Crystal  Space group  System  Theory  Remark  Result
bcc W(110) surface with one N adatom per surface cell  -  periodic surface cell of 114 Å²  PBEsol + Boltzmann transport  the same calculation in r2SCAN missed its lab check  surface diffuseness 1 − p (0 = fully specular) 0.353; thickness-normalized surface resistivity contribution, Δρ·t per surface, thick film, current-direction average 4.73 μΩ cm nm; excess resistivity × film thickness per surface, thick-film limit, for current flow along [001] 5.55 μΩ cm nm; excess resistivity × film thickness per surface, thick-film limit, for current flow along [11̄0] 3.92 μΩ cm nm; diffuse scattering cross section per defect 33.3 Å²; increase in ρt over the clean surface, normalized to 1 defect per nm² 4.47 μΩ cm nm
low-density non-crystalline InGaZnO₄ (mass density 5.24 g/cm³)  -  O atom (bonded to 1 In, 1 Ga and 1 Zn; 3.00 Å from the defect) at an O vacancy (charge +2; the missing O was bonded to 1 In, 1 Ga and 2 Zn; nearest metals In at 2.3 Å, Zn at 2.4 Å, Zn at 2.5 Å, Ga at 2.8 Å and Zn at 3.4 Å)  LAK on r²SCAN geometries  such values missed their lab check; a learned potential made the glass  nuclear quadrupole coupling constant C_Q of ¹⁷O 5.37 MHz
amorphous SiO2 with 4.1 OH per nm²  -  etch step (*O)3Si(OH) + H2O(g) + H2O(g) → (*O)2Si(OH)2 + *OH + H2O(g) (H2O breaking the Si-O back bond, with a second H2O as the proton's relay), at the Si that starts bonded to O at 1.60, O at 1.63, O at 1.64 and O at 1.64 Å, whose 1.64 Å bond breaks, 1.45 nm² cell  r²SCAN+rVV10  not checked against measurements; one patch of a glass that a learned potential made; one site of one small amorphous model; the surface is metastable, as it has a lower form  co-adsorption energy of the two reactant molecules (negative if bound) -1.44 eV; ΔE_rxn with reactants and products at infinite separation -0.61 eV; E(separated products) − E(separated reactants) at the best site found -1.29 eV; reaction energy before product desorption (relative to isolated reactants) -1.02 eV
amorphous HfO₂ with 6.7 OH groups/nm²  -  surface O atom (bonded to H and 3 Hf; 3.2 Å below the adsorbate-free surface's top heavy atom) beside reacted HI (split into I (on Hf) and H (on O)), areal coverage of 0.84 per square nanometer  HSE06 ΔSCF on r²SCAN+rVV10 geometries  its lab check passed, but had no case like this; one small patch, and a learned potential made the glass; other products may be lower  O 1s XPS binding energy referred to the vacuum level of the surface before adsorption and calibrated to a single measured peak 536.70 eV; O 1s CLS relative to the substrate component 2.35 eV
interstitial H in amorphous In-Ga-Zn-O with an In:Ga:Zn atomic ratio of 4:1:1  -  q = -1, H attached to an O that binds Ga at 1.94 Å, In at 2.20 Å and In at 2.32 Å, with the second-nearest O 1.58 Å from H  DFT (r2SCAN)  a learned potential made the glass; this method's wavenumbers just missed their lab check  harmonic ν(O-H) 2667 cm^-1; bond length d(O-H) 1.019 Å; Bader atomic charge of H 0.63 e
the gas-phase ion-pair formation e⁻ + Rh(NH2)(chd) → Rh(NH2)⁻ + chd⁺ + e⁻  -  chd: 1,3-cyclohexadiene  r²SCAN-D4//ωB97X-D3(BJ)  not checked against measurements; the double hybrid and the other functionals disagree  thermochemical threshold Eth(0 K) 10.12 eV
gallium nitride  -  Moᵢ, ground-state structure at each charge state q  hybrid DFT (HSE06)  not checked against measurements  charge-state +1 relaxation volume, Fermi level pinned to the valence band edge 17.3 Å^3; charge-state +1 relaxation volume, Fermi level pinned to the conduction band edge 23.4 Å^3; linear strain dependence of the formation energy under in-plane biaxial tension on (001), defect charge +1, Fermi level pinned at the valence band edge -428 meV/%; rate of change of formation energy with axial tensile strain, stress applied along [100] only, charge +1, electron chemical potential at the valence band maximum -145 meV/%
acid–base equilibrium [HfF(OH)(H₂O)₅]²⁺ ⇌ H⁺ + [HfF(OH)₂(H₂O)₄]⁺ in aqueous medium  -  -  r²SCAN-D4/SMD//B3LYP-D4 with no outer waters and a literature proton hydration energy  the same calculation in ωB97M-V/SMD missed its lab check; the method's mean absolute error on like measurements is 4.0 log units  acid dissociation constant (pKa) at 25 °C -0.2
thermal ALD of CoSi₂ on Si-terminated CoSi₂(111) using Co(CH₂CHCH₂)(CO)₃ and then Si₃H₈  -  doses: 10 Pa for 2 s then 100 Pa for 10 s, with 5 s purges  a mean-field microkinetic model on r²SCAN+rVV10//rev-vdW-DF2 (worse than guessing on published processes)  this model missed its lab check; growth from the precursor alone may be false; the model has no sink for the precursor's carbon, so any that stays limits growth; no growth of CoSi2, with solid SiC favoured; that may be false, as this functional puts deposition too far uphill; a gap in growth may be false, as a full layer can jam in the model  net growth per cycle (GPC) of Co at 300 °C 0.12 atoms/nm²; net growth per cycle (GPC) of Si at 300 °C 0.23 atoms/nm²
diamond cubic Si  Fd-3m  Hf on Si's site, in its lowest form at each charge  DD-r²SCAN  -  relaxation volume in charge state 0 14.9 Å^3; formation energy sensitivity to equibiaxial tensile strain in the (001) plane for the defect with charge 0, ∂E_form/∂ε -116 meV/%; slope of defect formation energy vs. axial tensile strain, uniaxial stress in the [110] direction, q = 0 -54 meV/%
O atom loss from gaseous OsO₂ to form OsO  -  -  PBE0-D3(BJ)//ωB97X-D3(BJ)  not checked against measurements; a ground state's spin is unsure; lacks the spin-orbit correction  bond dissociation energy at 0 K 6.45 eV
Mg-for-Ta substitution in amorphous Cu₅₀Ta₅₀  -  average over sites  DFT (r2SCAN)  a learned potential made the glass  QTAIM charge of Mg 1.56 e; volume of the Bader basin of Mg 5.3 Å^3; atomic magnetic moment of Mg 0.0 μ_B; separation of the magnesium atom from its closest neighbor 2.54 Å
bare beta-Si₃N₄ (0001)  -  band of the antisymmetric deformation of CH3 bonded to N (the lower in wavenumber of 2 such; one mode per cell) at the reacting site after the step Hf(NEtMe)4 → Hf(NEtMe)3* + NEtMe*, in-plane cell area of 1.5 nm²  rev-vdW-DF2  such values missed their lab check in r2SCAN+rVV10; the product may have lower forms  harmonic wavenumber 1362 cm^-1
an isolated pair of neutral C and Cs atoms  -  lowest electronic state found, head-on collision, by centre-of-mass energy  scalar-relativistic LDA  not checked against measurements  r_min at 1000 eV 0.4392 Å; r_min at 3000 eV 0.2781 Å
second intermediate in the aqueous cleavage of the Si-N bond of Si(OSiH3)(NH2)2-NHSiH3 (a cluster model of silicon oxynitride) by HF  -  3 further explicit waters, etchant at 1 mol/L, associative path; at this point: adduct  ωB97M-V/SMD//B3LYP-D4  -  WBI(Si–N_leaving) 0.62; partial charge on the central Si from IAO population analysis 1.79 e; IAO charge on the leaving N -1.17 e; bond order (Wiberg) of the new Si–F linkage 0.47
splitting of chemisorbed CH₂N into adsorbed HCN and a hydrogen adatom on Al-terminated Al₃Ta(110)  -  -  harmonic transition-state theory on optB88-vdW//rev-vdW-DF2  the same calculation in rev-vdW-DF2 missed its lab check on barriers; a lower minimum than the products' lies just after the saddle  log10 kb (s⁻¹ per site, unit coverages) at 300 °C 8.0